We ran DFT (r2SCAN) on PdRuWSi₃ (Pmm2) and found that its density of states within about 0.4 eV of the Fermi level is 0.188 states/eV per atom.
We ran DFT (r2SCAN) on MnTa₂ (I4/mmm) and found that its lattice constant a is 3.090 Å, its lattice constant c is 9.738 Å, its density is 14.89 g/cm³, its mean distance to the nearest neighbour is 2.654 Å and its shortest distance between two atoms is 2.654 Å.
We ran HSE12s on the La₃PSe₂ (010) surface (C2/m) (6.4 Å film) (remark: doubtful: it includes the strain energy of another functional's geometry) and found that its surface energy is 1.23 J/m².
When a neutral vacancy on the As sublattice (V_As) in Al₄InP₄As (R3m) (40-atom cell) is calculated with DFT (r2SCAN) (remark: doubtful: the moment doesn't fit the electron count, so bands are partly filled on this k-mesh), the calculated widest gap near the Fermi level is 0.386 eV and the calculated gap between filled and empty levels is 0.000 eV.
We ran DFT (r2SCAN) on a neutral Ta vacancy in TaNbWMo (F-43m) (32-atom cell) and found that its mean outward shift of the defect site's first shell of neighbours is -0.060 Å and its largest shift of a host atom is 0.063 Å.
When a (001)-oriented film of sodium antimony disulfide (NaSbS₂) (about 11 Å thick, with Ag for the outermost Na) is calculated with DFT-PBEsol, the mean distance to the nearest neighbour is 2.516 Å, the height between the outermost atoms is 8.727 Å and the distance from a replaced site to the nearest atom of the rest of the film is 2.468 Å.
We ran DFT (r2SCAN) on Al2PAs (P21/m) and found that its hole mass (harmonic mean over directions) is 0.208 m_e.
When zirconium nitride (ZrN) (I4/mmm) (under +1.6% of biaxial strain in the (001) plane) is calculated with DFT-PBEsol, the lattice constant a is 3.272 Å and the lattice constant c is 4.526 Å.
When AgSrBaSb (F-43m) is calculated with revPBE0, the onset of strong absorption (10 per μm) is 1.409 eV, the reflectance at 589 nm is 73.14 %, the refractive index at 589 nm is 0.834, the extinction coefficient at 589 nm is 3.009, the refractive index at 193 nm is 1.285 and the extinction coefficient at 193 nm is 2.067.
We ran HSEsol+SOC on the TiAl₂PbO₆ (001) surface (C2/c) (11.1 Å film) and found that its ionization energy is 7.03 eV.
When Rh₂SrBa₃H₁₀ (Pmm2) is calculated with DFT (r2SCAN), the energy of mixing from Sr2RhH5 and Ba2RhH5 in the I4mm structure is 7.397 meV/atom.
When a (001) film of Y3AlSe2 (about 13 Å thick (on the ordered crystal's own axes), with Sc for the outermost Y) is calculated with hybrid DFT (HSE06), the density of states within about 0.2 eV of the Fermi level is 0.150 states/eV per atom.
We ran DFT (r2SCAN) on I incorporated on the Te sublattice (I_Te) in ordered PbSe₀.₅Te₀.₅ (Pmmn) (1 in 8) and found that its substitution energy is 0.14 eV.
When a (10-11)-oriented film of hafnium diboride (HfB₂) (about 15 Å thick, with Zr for the outermost Hf) is calculated with DFT-PBEsol, the density of states within about 0.2 eV of the Fermi level is 0.187 states/eV per atom.
We ran hybrid DFT (HSE06) on a neutral vacancy on the P sublattice (V_P) in Ta₂BP (P6₃/mmc) (32-atom cell) and found that its density of states within about 0.4 eV of the Fermi level is 0.225 states/eV per atom.
When a neutral vacancy on the Ti sublattice (V_Ti) (next to 3 Mo, 8 Nb and 3 Ti) in Mo₂Nb₅Ti₅ (C2/m) (36-atom cell) is calculated with HISS, the density of states within about 0.4 eV of the Fermi level is 0.926 states/eV per atom.
When WAs (Cmcm) is calculated with MS-B86bl, the density of states within about 0.4 eV of the Fermi level is 0.551 states/eV per atom.
We ran hybrid DFT (HSE06) on NaKRb₃CsAs₂ (P3m1) and found that its energy of mixing from Rb4KNaAs2 and Cs4KNaAs2 in the P-6m2 structure is 2.833 meV/atom.
When CaRuCoSi2 (I-4m2) is calculated with PET-OMat-S (machine-learned potential), the shear modulus (Hill average) is 71.03 GPa, the Young's modulus (Hill average) is 176.2 GPa, the elastic constant C11 is 212.2 GPa, the elastic constant C12 is 79.03 GPa, the elastic constant C13 is 69.78 GPa and the elastic constant C33 is 165.1 GPa.
We ran hybrid DFT (HSE06) on a neutral vacancy on the Mg sublattice (V_Mg) in ZrMg₂O₄ (Fd-3m) (28-atom cell, from the pure elements) (remark: doubtful: it includes the strain energy of another functional's geometry) and found that its formation energy is 10.05 eV.
We ran DFT (r2SCAN) on the (100) surface of BaMgZnGa2 (I-4m2) (6.8 Å film) and found that its work function is 3.17 eV.
We ran r²SCAN+SOC on a neutral Zn-on-Pd antisite (site 3 of 5) in ScPd14Zn (P4/mmm) (32-atom cell, from the pure elements) (remark: doubtful: it includes the strain energy of another functional's geometry) and found that its formation energy is -1.19 eV.
When the FeRu₂Ta (110) surface (Fm-3m) (6.5 Å film) is calculated with DFT-PBEsol, the work function is 4.82 eV.
We ran PET-OMat-S (machine-learned potential) on Ga₂Hg₃ZnV₂ (Fmmm) and found that its formation energy is 0.21 eV per atom.
When the MnTiBa₂Se₆ (10-10) surface (P-3m1) (6.0 Å film) is calculated with hybrid DFT (HSE06) (remark: not the ground state), the work function is 4.12 eV.
We ran DFT-PBEsol on Hf incorporated on the Zr sublattice (Hf_Zr) in AlZr₂Sc (P4/mmm) (6.25% Hf) and found that its density of states within about 0.4 eV of the Fermi level is 0.942 states/eV per atom.
When Ni3Pt (P63/mmc) is calculated with EAM (force field), the bulk modulus is 203 GPa.
When P incorporated on the Se sublattice (P_Se) in a sheet of TeSe₂ (1 in 24) is calculated with DFT (r2SCAN), the lattice constant a is 3.939 Å, the height between the outermost atoms is 3.398 Å, the mean distance from the doped site to its 3 nearest neighbours is 2.632 Å and the change in area per atom is -0.801 %.
We ran Stillinger-Weber (force field) on Hg₂ZnSSe₂ (Cmc2₁) and found that its elastic Debye temperature is 208.9 K.
When Cd substituting for Ga (site 3 of 4) in Ga8PAs7 (P2) (1 in 16) is calculated with r²SCAN+D4 (remark: doubtful), the substitution energy is 1.26 eV.
When Fe incorporated on the Rh sublattice (Fe_Rh) in InCoRhHf (I-4m2) (1 in 8) is calculated with DFT-PBEsol (remark: doubtful), the lattice constant a is 4.454 Å, the lattice constant c is 6.253 Å, the mean distance from the doped site to its 8 nearest neighbours is 2.674 Å and the change in volume per atom is -0.909 %.
We ran hybrid DFT (HSE06) on neutral O in an interstitial position (Oᵢ) in Ta₅Zr₃C₈ (Cm) (48-atom cell) and found that its density of states within about 0.4 eV of the Fermi level is 0.217 states/eV per atom.